{"formula": "Cu2PtCo", "sg": "I-4m2", "xc": "MACE-MPA-0 (machine-learned potential)", "lowest q = 0 optical phonon frequency ν_opt (minus sign if imaginary) [1/cm]": 119.5}
{"formula": "Au5Cu3Sc2Ca6", "sg": "I4mm", "xc": "r2SCAN meta-GGA", "near-Fermi-level density of states (DOS, window half-width ≈ 0.4 eV) [states/eV per atom]": 0.629, "mixing energy relative to Ca3ScAu4 and Ca3ScCu4 in the P4/mmm structure [meV per atom]": -0.823}
{"formula": "MgAg2SnSe4", "sg": "I-42m", "case": "Mn substituting for Ag, 1 in 10", "xc": "DD-RSH-CAM", "remark": "doubtful: the moment doesn't fit the electron count, so bands are partly filled on this k-mesh", "calculated maximum bandgap in the neighbourhood of the Fermi energy [eV]": 0.972, "calculated electronic gap between occupied and empty levels [eV]": 0.000, "total magnetization of the cell [Bohr magnetons]": 4.75, "largest atomic spin magnetic moment [Bohr magnetons]": 4.613}
{"formula": "ZrHfCSb", "sg": "P-3m1", "case": "(11-20) surface plane, 5.1 Å film", "xc": "HSE06 hybrid DFT", "vacuum work function [eV]": 3.88}
{"formula": "PdNi4", "sg": "I4/m", "case": "(110) surface, 4.0 Å film", "xc": "DFT (PBEsol)", "vacuum work function [eV]": 4.60}
{"formula": "AlCu4Hf", "sg": "F-43m", "case": "neutral antisite copper on the hafnium sublattice (Cu_Hf), 48-atom cell", "xc": "r2SCAN meta-GGA", "near-Fermi-level density of states (DOS, window half-width ≈ 0.4 eV) [states/eV per atom]": 0.330}
{"formula": "NiMgN", "sg": "P42/mmc", "case": "manganese dopant on a magnesium site (Mn_Mg), 1 in 8", "xc": "DFT-LDA", "remark": "doubtful: it includes the strain energy of another functional's geometry", "energy of substitution [eV]": 1.30}
{"formula": "Zn4Mg2Se3Te3", "sg": "Cm", "case": "antimony dopant on a tellurium site (Sb_Te) (next to 4 Zn), 1 in 9", "xc": "MACE-MPA-0 (machine-learned potential)", "energy of substitution [eV]": 1.35}
{"formula": "Ba2CN2I2", "sg": "C2/m", "xc": "DFT (PBEsol)", "atomic volume [Å^3/atom]": 28.7}
{"formula": "SrMg6In6", "sg": "C2/m", "case": "neutral Mg vacancy (site 2 of 3), 26-atom cell", "xc": "r2SCAN+rVV10", "near-Fermi-level density of states (DOS, window half-width ≈ 0.4 eV) [states/eV per atom]": 0.396}
{"formula": "tetragonal bismuthyl bromide", "sg": "P4/nmm", "case": "two-dimensional crystal, 3 layers", "xc": "rev-vdW-DF2", "calculated min. direct gap [eV]": 2.413, "observed": "bulk BiOBr (P4/nmm): smallest direct gap 3.0 eV (293 K, optical absorption)"}
{"formula": "La4Se3S5", "sg": "P1", "xc": "DFT (PBEsol)", "formation energy from the elements [eV per atom]": -1.88}
{"formula": "Zr3MgN4", "sg": "I4/mmm", "case": "(100) surface plane, 11.3 Å film", "xc": "vdW-DF-cx", "near-Fermi-level density of states (DOS, window half-width ≈ 0.2 eV) [states/eV per atom]": 0.265}
{"formula": "NbWS4", "sg": "P-6m2", "case": "rhenium dopant on a niobium site (Re_Nb), 1 in 4", "xc": "r2SCAN+D3(BJ)", "unit-cell edge length a [Å]": 3.219, "c-axis lattice parameter [Å]": 12.26, "avg. dopant–NN distance (6 neighbors) [Å]": 2.396, "relative variation of the volume per atom [%]": -1.581}
{"formula": "Bi2CuCs5", "sg": "R-3m", "case": "neutral antisite bismuth on the copper sublattice (Bi_Cu), 32-atom cell, from the pure elements", "xc": "HSE06 hybrid DFT", "remark": "doubtful: it includes the strain energy of another functional's geometry", "E_form [eV]": 0.62}
{"formula": "Zn6NbZr", "sg": "P4/mmm", "xc": "r2SCAN meta-GGA", "near-Fermi-level density of states (DOS, window half-width ≈ 0.4 eV) [states/eV per atom]": 0.493}
{"formula": "TiTa5Nb2", "sg": "I4/mmm", "case": "neutral Ta-on-Nb antisite, 32-atom cell", "xc": "DFT (PBEsol)", "near-Fermi-level density of states (DOS, window half-width ≈ 0.4 eV) [states/eV per atom]": 1.390}
{"formula": "ε-nickel nitride", "case": "cobalt dopant on a nickel site (Co_Ni), 1 in 18", "xc": "DFT-LDA", "near-Fermi-level density of states (DOS, window half-width ≈ 0.4 eV) [states/eV per atom]": 0.796}
{"formula": "KAlS2", "sg": "C2/c", "case": "(001) surface, 5.1 Å film", "xc": "r2SCAN meta-GGA", "remark": "doubtful: the cells may differ in a second way, such as a distortion that only some of them made, so their differences needn't come from the stated change", "electron affinity (EA) [eV]": 1.72}
{"formula": "NaC (sodium carbide)", "sg": "Immm", "case": "(010) surface plane, 8.1 Å film", "xc": "HSE06 hybrid DFT", "calculated min. direct gap [eV]": 4.535}
{"formula": "Zn3AgBa2", "sg": "Fmmm", "case": "neutral vacant barium site (Va_Ba) (next to 2 Ag and 10 Zn), 24-atom cell", "xc": "r2SCAN meta-GGA", "near-Fermi-level density of states (DOS, window half-width ≈ 0.4 eV) [states/eV per atom]": 0.669}
{"formula": "RhTi5Sb2", "sg": "I4/mcm", "case": "(101) surface plane, 6.9 Å film", "xc": "DFT (PBEsol)", "vacuum work function [eV]": 3.90}
{"formula": "Lu4B3C4", "sg": "P2/m", "case": "neutral vacant lutetium site (Va_Lu) (5-fold site), 44-atom cell, from the pure elements", "xc": "DFT (PBEsol)", "E_form [eV]": 5.87}
{"formula": "Ba2LaCu3O7 (La-123)", "sg": "P4mm", "case": "bromine dopant on an oxygen site (Br_O) (site 3 of 4), 1 in 28", "xc": "TM", "remark": "doubtful: it includes the strain energy of another functional's geometry", "energy of substitution [eV]": 2.94}
{"formula": "Bi2AuAs", "case": "(11-20)-oriented film, about 10 Å thick (on the ordered crystal's own axes), with Cu for the outermost Au", "xc": "r2SCAN meta-GGA", "vacuum work function [eV]": 4.35}
{"formula": "gamma-TiAl", "sg": "P4/mmm", "xc": "r2SCAN meta-GGA", "unit-cell edge length a [Å]": 2.810, "c-axis lattice parameter [Å]": 4.066, "observed": "TiAl (tetragonal P4/mmm): a = 2.831, c = 4.067 Å (phase in multiphase Ta-doped Ti-Al alloy, XRD Rietveld refinement)"}
{"formula": "CoFe2Mn2", "sg": "Fmmm", "case": "(010) surface plane, 7.9 Å film", "xc": "SOGGA", "vacuum work function [eV]": 4.92}
{"formula": "Mo6Ta6S11NSe12", "case": "two-dimensional crystal", "xc": "mBEEF", "near-Fermi-level density of states (DOS, window half-width ≈ 0.4 eV) [states/eV per atom]": 0.435}
{"formula": "CaGa2SnO6", "sg": "R-3", "xc": "r2SCAN meta-GGA", "maximum zone-centre phonon frequency ω_max of the modelled cell [1/cm]": 615.6}
{"formula": "Mo10NbTi3Ta2", "sg": "Amm2", "xc": "DFT (PBEsol)", "calculated band-gap energy [eV]": 0.00}
{"formula": "Rh4Ge3Si", "sg": "Pm", "xc": "N12", "near-Fermi-level density of states (DOS, window half-width ≈ 0.4 eV) [states/eV per atom]": 0.458}
{"formula": "Ba2SrPd4Sn3", "sg": "P-4m2", "case": "neutral Pd vacancy (site 3 of 3), 30-atom cell, from the pure elements", "xc": "HSE06 hybrid DFT", "remark": "doubtful: it includes the strain energy of another functional's geometry", "E_form [eV]": 1.36}